{"compound": "hexagonal-diamond Ge", "system": "As substitutional, 1 of 36 replaced", "method": "DFT (PBEsol)", "a-axis length [Å]": 4.016, "c [Å]": 6.610, "⟨d⟩ from the doped site to its 4 NNs [Å]": 2.507, "ΔV_atom/V_atom [%]": 0.462}
{"compound": "Ag16 Cd2 Na9", "space_group": "P-62m, no. 189", "system": "dopants on mutually distant sites", "method": "DFT (PBEsol)", "a-axis length [Å]": 8.450, "c [Å]": 8.444, "shortest Cd···Cd pair distance d_min [Å]": 4.879}